Computed values

free-standing puckered GeS ML with F at one S site by hybrid DFT (HSE06) (remark: such sites, shapes and spins missed their lab check) => N_↑ − N_↓ (q = +1) 0.0 μ_B, separation between the F atom and its closest neighbour, Ge, for q = +1 2.01 angstrom, Q_B(F) at q = +1 -0.80 e, N_↑ − N_↓ (q = 0) 1 μ_B, separation between the F atom and its closest neighbour, Ge, for q = 0 1.80 angstrom, Q_B(F) at q = 0 -0.79 e
interstitial H near the β-Ga2O3(010)/a-SiO2 interface, 0.0 Å into the β-Ga2O3 from interface 2, bonded to 1 O at charge +1, bonded to 1 Ga at charge -1 by hybrid DFT (HSE06) (remark: one site in one model) => net spin magnetic moment in charge state +1 0.00 μ_B, minimum bond length at the H atom (H–O bond), charge state +1 1.009 angstrom, IAO partial charge on H (charge state +1) 0.39 e
C on O's site with added H near the interface of amorphous Al2O3 on β-Ga2O3(-201), at a depth of 0.8 Å inside the β-Ga2O3, measured from interface 1 by hybrid DFT (HSE06) (remark: one site in one model; the passivant doesn't stay bonded at the defect; the defect moves or rebonds away from this site) => net spin magnetic moment in charge state +6 1 μ_B, max. Hirshfeld spin per atom (Ga, q = +6) 0.23 μ_B
O vacancy near the HfO2-on-Si(001) interface after H addition to the defect, interface 1 (upper Si(001) against HfO2) + 2.7 Å into a-HfO2 by hybrid DFT (HSE06) (remark: one site in one model) => net spin magnetic moment in charge state +1 0.00 μ_B, minimum bond length at the H atom (H–Hf bond), charge state +1 2.121 angstrom, IAO partial charge on H (charge state +1) -0.33 e
a C dangling bond (backed by three Si) with added O near the interface of SiO2 on the polar faces of 4H-SiC, 1.0 Å into the 4H-SiC from interface 2, the C face, (000-1), of 4H-SiC against SiO2 by hybrid DFT (HSE06) (remark: one site in one model; the passivant also bonds to other atoms) => net spin magnetic moment in charge state -1 0.00 μ_B, minimum bond length at the O atom (O–C bond), charge state -1 1.442 angstrom, IAO partial charge on O (charge state -1) -0.72 e
near-interfacial As vacancy in the HfO2/InAs(001) heterostructure (In-terminated substrate), 1.9 Å into the InAs from interface 1, the upper cation-terminated (001) face of InAs against HfO2, site bonded to 4 In by hybrid DFT (HSE06) (remark: one site in one model) => net spin magnetic moment in charge state +1 0.00 μ_B, shortest In–In internuclear distance across the vacancy with defect charge q = +1 3.13 angstrom
near-interfacial V_O defect with one F atom added, a-HfO2 on a-Al2O3, within non-crystalline Al2O3, 5.0 Å from interface no. 1 by hybrid DFT (HSE06) (remark: one site in one model) => net spin magnetic moment in charge state +1 0.00 μ_B, minimum bond length at the F atom (F–Al bond), charge state +1 1.815 angstrom, IAO partial charge on F (charge state +1) -0.47 e
oxygen vacancy near the Al2SiO5/GaN(0001) interface, interface 1: amorphous Al2SiO5 on the (0001) Ga-terminated face of GaN, site 0.8 Å into the Al2SiO5, bonded to 2 Al + 1 Ga by hybrid DFT (HSE06) (remark: one site in one model) => net spin magnetic moment in charge state +1 1 μ_B, shortest interatomic distance across the vacant site, Ga-Al, for charge state q = +1 3.60 angstrom, max. Hirshfeld spin per atom (Ga, q = +1) 0.50 μ_B
N substituting for O, with H added, near the a-Al2O3/a-InGaZnO4 interface, within non-crystalline Al2O3, 2.7 Å from interface no. 1 by hybrid DFT (HSE06) (remark: one site in one model) => net spin magnetic moment in charge state +1 1 μ_B, max. Hirshfeld spin per atom (N, q = +1) 0.78 μ_B
one O2 molecule on free-standing monolayer h-BN with a ten-atom hole (two fused rings) whose 8 rim atoms each carry one H, the relaxed defect's two sides differ, and one is called the upper, in its physisorption well on the upper side by RPBE-D3(0) on r²SCAN+rVV10 geometries (remark: the molecule can also react with the sheet) => net spin magnetic moment μ_s 2 μ_B
Al vacancy near the pseudomorphic Al0.25Ga0.75N/GaN(0001) interface, 3.5 Å into the Al0.25Ga0.75N from interface 2, the N-face (000-1) of GaN against Al0.25Ga0.75N, site bonded to 4 N by hybrid DFT (HSE06) (remark: one site in one model) => net spin magnetic moment in charge state -3 0.00 μ_B, shortest N–N internuclear distance across the vacancy with defect charge q = -3 3.52 angstrom
Ti on Si's site near the interface of pseudomorphic Si0.75Ge0.25 on Si(001), 2.1 Å into the Si0.75Ge0.25 from interface 1, at a site bonded to 4 Si by hybrid DFT (HSE06) (remark: one site in one model) => net spin magnetic moment in charge state 0 0.00 μ_B, minimum bond length at the Ti atom (Ti–Si bond), charge state 0 2.497 angstrom, IAO partial charge on Ti (charge state 0) 0.95 e
V_N–O complex near the Si3N4/polar Al0.25Ga0.75N interface, site in Al0.25Ga0.75N, distance to interface 1 = 1.4 Å, Al0.25Ga0.75N(0001) metal face next to Si3N4 by hybrid DFT (HSE06) (remark: one site in one model) => net spin magnetic moment in charge state -1 0.00 μ_B, minimum bond length at the O atom (O–Ga bond), charge state -1 1.861 angstrom, IAO partial charge on O (charge state -1) -0.75 e
interstitial F near the interface of amorphous Al2O3 on amorphous InGaZn4O7, 3.7 Å into the amorphous Al2O3 from interface 1, bonded to 1 Al at charge +1, bonded to 2 Al at charge -1 by hybrid DFT (HSE06) (remark: one site in one model) => net spin magnetic moment in charge state 0 1 μ_B, minimum bond length at the F atom (F–Al bond), charge state 0 1.847 angstrom, IAO partial charge on F (charge state 0) -0.48 e, max. Hirshfeld spin per atom (O, q = 0) 0.73 μ_B
phosphorus occupying one chlorine site in a single layer of β-ZrNCl in vacuum by hybrid DFT (HSE06) (remark: such sites, shapes and spins missed their lab check) => N_↑ − N_↓ (q = 0) 0.0 μ_B, separation between the P atom and its closest neighbour, N, for q = 0 1.95 angstrom, Q_B(P) at q = 0 -0.39 e, N_↑ − N_↓ (q = -1) 1 μ_B, separation between the P atom and its closest neighbour, Zr, for q = -1 2.67 angstrom, Q_B(P) at q = -1 -0.96 e
interstitial H near the SiO2/Si(111) interface, 3.4 Å deep in the amorphous SiO2 measured from interface #1, number of bonds: 1 to O for charge +1 e, 1 to Si for charge -1 e by hybrid DFT (HSE06) (remark: one site in one model) => net spin magnetic moment in charge state +1 0.00 μ_B, minimum bond length at the H atom (H–O bond), charge state +1 1.019 angstrom, IAO partial charge on H (charge state +1) 0.41 e
Ga_i near the a-Al2O3/a-InGa3Zn2O8 interface, 6.8 Å into the amorphous InGa3Zn2O8 from interface 1, bonded to 4 O at charge +3, bonded to 1 In + 3 O at charge +1 by hybrid DFT (HSE06) (remark: one site in one model) => net spin magnetic moment in charge state +3 0.00 μ_B, minimum bond length at the Ga atom (Ga–O bond), charge state +3 1.816 angstrom, IAO partial charge on Ga (charge state +3) 1.06 e
Cu_i near the a-SiO2/a-InGaZnO4 interface, 0.2 Å from interface 2 in a-InGaZnO4, bonded to 4 O for q = +3 and to 2 O for q = +1 by hybrid DFT (HSE06) (remark: one site in one model) => net spin magnetic moment in charge state +2 1 μ_B, minimum bond length at the Cu atom (Cu–O bond), charge state +2 1.810 angstrom, IAO partial charge on Cu (charge state +2) 1.35 e, max. Hirshfeld spin per atom (Cu, q = +2) 0.75 μ_B
an O vacancy with added H near the interface of amorphous HfO2 on amorphous SiO2, 5.5 Å into the amorphous HfO2 from interface 1 by hybrid DFT (HSE06) (remark: one site in one model; the passivant doesn't stay bonded at the defect) => net spin magnetic moment in charge state +3 0.00 μ_B, minimum bond length at the H atom (H–O bond), charge state +3 1.013 angstrom, IAO partial charge on H (charge state +3) 0.36 e
one N atom on free-standing monolayer 1H-MoS2 with two S vacancies, one in each face and as close as they can be, where it lands by rev-vdW-DF2 on r²SCAN+rVV10 geometries => net spin magnetic moment μ_s 1 μ_B
Se-site As in free-standing 1T-HfSe2 single layer by hybrid DFT (HSE06) (remark: such sites, shapes and spins missed their lab check) => N_↑ − N_↓ (q = +2) 1 μ_B, separation between the As atom and its closest neighbour, Se, for q = +2 2.51 angstrom, Q_B(As) at q = +2 -0.41 e, N_↑ − N_↓ (q = +1) 0.0 μ_B, separation between the As atom and its closest neighbour, Se, for q = +1 2.56 angstrom, Q_B(As) at q = +1 -0.69 e
C_i near the a-HfO2/a-InGaZn4O7 interface, 4.3 Å into the amorphous HfO2 from interface 1, bonded to 3 O at charge +4, bonded to 1 Hf + 2 O at charge +2 by hybrid DFT (HSE06) (remark: one site in one model) => net spin magnetic moment in charge state +2 0.00 μ_B, minimum bond length at the C atom (C–O bond), charge state +2 1.249 angstrom, IAO partial charge on C (charge state +2) 0.20 e
O vacancy near the interface of a Hf0.5Zr0.5O2 and SiO2 bilayer on Si(001), Hf0.5Zr0.5O2 outermost, 0.2 Å into the Si from interface 4, the lower (001) face of Si against SiO2, at a site bonded to 2 Si by hybrid DFT (HSE06) (remark: one site in one model) => net spin magnetic moment in charge state -2 0.00 μ_B, shortest Si–Si internuclear distance across the vacancy with defect charge q = -2 5.69 angstrom
O interstitial near the SiO2/Si3N4 interface, 1.5 Å from interface 2 in a-Si3N4, bonded to 3 Si for q = +2 and to 2 Si for q = -2 by hybrid DFT (HSE06) (remark: one site in one model) => net spin magnetic moment in charge state 0 0.00 μ_B, minimum bond length at the O atom (O–N bond), charge state 0 1.443 angstrom, IAO partial charge on O (charge state 0) -0.58 e